Calculated properties

We ran harmonic transition-state theory on rev-vdW-DF2 on the dissociation of adsorbed Si2H6 into adsorbed SiH3SiH2 and H on (CH3)3CN-precovered Mo(110) (1.7 (CH3)3CN per nm²) (1.75 nm² cell) (remark: this method missed its lab check on clean surfaces' barriers; the saddle is mainly another motion than the bond's breaking) and found that its log10 of the backward rate constant in s⁻¹ (300 °C, per site at unit coverages) is -13.9 and its log10 of the reaction probability per collision from the gas (300 °C, if the layer doesn't block it) is -1.7.
When Mo(C6H6)(NH3)* → Mo(C6H6)* + NH3* on the Mo/N-terminated β-Mo2N(001) surface is calculated with harmonic transition-state theory on optB88-vdW//rev-vdW-DF2 (remark: the same calculation in rev-vdW-DF2 missed its lab check on barriers; the program warned about an electronic state), the log10 of the backward rate constant in s⁻¹ (300 °C, per site at unit coverages) is 4.7.
We ran harmonic transition-state theory on r2SCAN+rVV10//rev-vdW-DF2 on Al(CH3)Cl2(ads) → Al(CH3)Cl(ads) + Cl(ads) on the Ru(0001) surface (remark: the same calculation in rev-vdW-DF2 missed its lab check on barriers; the path may not begin at the reactant's pose; no saddle, as the path falls straight to the products) and found that its log10 of the backward rate constant in s⁻¹ (300 °C, per site at unit coverages) is 10.2 and its log10 of the reaction probability per collision from the gas (300 °C) is 0.0.
We ran harmonic transition-state theory on rev-vdW-DF2 on the reaction Al(CH3)3* + RuCl4* → Al(CH3)3Cl* + RuCl3* on Al-terminated RuAl(100) (remark: this method missed its lab check on barriers; an adsorbate has partly split; a bond is so stretched that an adsorbate may be little more than its pieces; close to its periodic image, so may depend on the cell's size; further bonds break past the saddle) and found that its log10 of the backward rate constant in s⁻¹ (300 °C, per site at unit coverages) is 4.5.
When the surface step HCl* + O* → OH* + Cl* over Al/Ni-terminated NiAl(110) is calculated with harmonic transition-state theory on r2SCAN+rVV10//rev-vdW-DF2 (remark: the same calculation in rev-vdW-DF2 missed its lab check on barriers), the log10 of the backward rate constant in s⁻¹ (300 °C, per site at unit coverages) is 6.1.
We ran harmonic transition-state theory on r2SCAN+rVV10//rev-vdW-DF2 on release of N,N'-dimethylacetamidinate from adsorbed Al(Me-amd)(CH3)2 as Me-amd*, leaving Al(CH3)2*, on Al/Co-terminated CoAl(110) (Me-amd: N,N'-dimethylacetamidinate) (remark: the same calculation in rev-vdW-DF2 missed its lab check on barriers; the barrier may be far too high, as the path may not begin at the reactant's lowest pose; the slab's lower magnetic state isn't used) and found that its log10 of the backward rate constant in s⁻¹ (300 °C, per site at unit coverages) is 8.0 and its log10 of the reaction probability per collision from the gas (300 °C) is 0.0.
When the surface step CHCHCHC* ⟶ CHCHCH* + C* on the silicon-terminated (112) facet of tetragonal MoSi2 is calculated with harmonic transition-state theory on RPBE//rev-vdW-DF2 (remark: the surface itself rearranges), the log10 of the backward rate constant in s⁻¹ (300 °C, per site at unit coverages) is 5.1.
When the reaction IrF* → Ir* + F* on Ir(211) precovered with 11.0 O per nm² (1.09 nm² cell) is calculated with harmonic transition-state theory on rev-vdW-DF2 (remark: this method missed its lab check on clean surfaces' barriers; the layer rearranges into a higher form than its reference, and a lower one may exist; an adsorbed state may be short-lived; the barrier may be too high, as the path starts above the reactants' lowest state; the search may have missed a lower arrangement of the layer), the log10 of the backward rate constant in s⁻¹ (300 °C, per site at unit coverages) is 9.6.
We ran harmonic transition-state theory on optB88-vdW//rev-vdW-DF2 on the reaction Al(acac)Cl2* → Al(acac)Cl* + Cl* on Al-terminated θ-CuAl2(001) (acac: acetylacetonate) (remark: the same calculation in rev-vdW-DF2 missed its lab check on barriers; the surface itself rearranges) and found that its log10 of the backward rate constant in s⁻¹ (300 °C, per site at unit coverages) is 8.6.
We ran harmonic transition-state theory on optB88-vdW//rev-vdW-DF2 on the reaction Si2H6* + F* → SiH3SiH2* + HF* on Si-terminated Mo5Si3(110) (remark: the same calculation in rev-vdW-DF2 missed its lab check on barriers; an earlier saddle may be higher; a reactant or product has no intact minimum) and found that its log10 of the backward rate constant in s⁻¹ (300 °C, per site at unit coverages) is 6.1.
When the reaction CH2CHCHCH2* → CH2CHCHCH* + H* on Si-terminated C54-TiSi2(111) is calculated with harmonic transition-state theory on r2SCAN+rVV10//rev-vdW-DF2 (remark: the same calculation in rev-vdW-DF2 missed its lab check on barriers; the surface itself rearranges), the log10 of the backward rate constant in s⁻¹ (300 °C, per site at unit coverages) is 4.6.
We ran harmonic transition-state theory on optB88-vdW//rev-vdW-DF2 on surface decomposition of Nb(CH3)Cl2* to Nb(CH3)Cl* + Cl* on the Si termination of NbSi2(10-12) (remark: the same calculation in rev-vdW-DF2 missed its lab check on barriers) and found that its log10 of the backward rate constant in s⁻¹ (300 °C, per site at unit coverages) is 8.4.
When the reaction SiH3SiH2* → SiH3* + SiH2* on Si-terminated Mo3Si(110) is calculated with harmonic transition-state theory on RPBE//rev-vdW-DF2, the log10 of the backward rate constant in s⁻¹ (300 °C, per site at unit coverages) is 7.2.
When the reaction HCN* → CH* + N* on Si-terminated TaSi2(10-12) is calculated with harmonic transition-state theory on optB88-vdW//rev-vdW-DF2 (remark: the same calculation in rev-vdW-DF2 missed its lab check on barriers; the surface itself rearranges), the log10 of the backward rate constant in s⁻¹ (300 °C, per site at unit coverages) is -3.5.
We ran harmonic transition-state theory on RPBE//rev-vdW-DF2 on the reaction step from Al(CH3)3F* and RhF5* to Al(CH3)2F* and Rh(CH3)F5* on the Rh(111) facet (remark: only an estimate, as no saddle converged; further bonds break past the saddle) and found that its log10 of the backward rate constant in s⁻¹ (300 °C, per site at unit coverages) is -6.9.
When the reaction TiCp2* → Ti(Cp)* + (Cp)* on Al-terminated Al3Ti(110) is calculated with harmonic transition-state theory on rev-vdW-DF2 (remark: this method missed its lab check on barriers), the log10 of the backward rate constant in s⁻¹ (300 °C, per site at unit coverages) is 6.8.